First-principles data

Nb4W3 (space group R-3m, rhombohedral), (0001) slab, d_slab = 19.4 Å by r²SCAN (remark: doubtful) -> electronic density of states near the Fermi level (within about 0.2 eV) 0.686 states/eV per atom
PtPd3Ag2 (space group P21/m, monoclinic), (001) slab, d_slab = 8.4 Å by r2SCAN+SOC -> electronic density of states near the Fermi level (within about 0.2 eV) 1.014 states/eV per atom